r²SCAN+U gives RbPuVCl$_6$ (rubidium plutonium vanadium chloride) [No. 163] a theoretical least direct gap of 1.52 eV and a theoretical band gap with spin-orbit coupling of 1.70 eV.
HSE gives Cs$_4$Rb$_2$Zn$_2$O$_5$ (cesium rubidium zinc oxide) [No. 8] a theoretical least direct gap of 3.19 eV and a theoretical band gap with spin-orbit coupling of 3.05 eV.
HSE gives LiPaBr$_4$ (lithium protactinium bromide) [No. 12] a theoretical least direct gap of 0.91 eV.
HSE predicts that Rb2SrTa2O7 [I4/mmm] has a theoretical least direct gap of 4.15 eV, a theoretical band gap with spin-orbit coupling of 3.60 eV and a theoretical least direct gap with spin-orbit coupling of 4.06 eV.
HSE predicts that KTlIn$_2$Te$_4$ (potassium thallium indium telluride) [No. 97] has a theoretical least direct gap of 2.02 eV, a theoretical band gap with spin-orbit coupling of 1.61 eV and a theoretical least direct gap with spin-orbit coupling of 1.71 eV.
HSE gives RbTlW$_2$O$_8$ (rubidium thallium tungsten oxide) [No. 164] a theoretical least direct gap of 4.86 eV, a theoretical band gap with spin-orbit coupling of 4.85 eV and a theoretical least direct gap with spin-orbit coupling of 4.85 eV.
HSE gives AcAgSeS [No. 166] a theoretical least direct gap of 2.38 eV, a theoretical band gap with spin-orbit coupling of 2.27 eV and a theoretical least direct gap with spin-orbit coupling of 2.27 eV.
HSE predicts that RbAgThSe$_3$ (rubidium silver thorium selenide) [No. 63] has a theoretical least direct gap of 2.84 eV, a theoretical band gap with spin-orbit coupling of 2.70 eV and a theoretical least direct gap with spin-orbit coupling of 2.80 eV.
HSE predicts that RbKSeO3 [P-3m1] has a theoretical least direct gap of 5.94 eV and a theoretical band gap with spin-orbit coupling of 5.70 eV.
HSE gives Li$_6$Nd(BO$_3$)$_3$ [No. 14] (remark: 4f levels left out) a theoretical least direct gap of 6.34 eV.
HSE predicts that C$_{10}$H$_8$N$_8$ [No. 2] has a theoretical least direct gap of 3.66 eV and a theoretical band gap with spin-orbit coupling of 3.65 eV.
HSE gives KCoNpN$_3$ (potassium cobalt neptunium nitride) [No. 2] a theoretical least direct gap of 0.68 eV.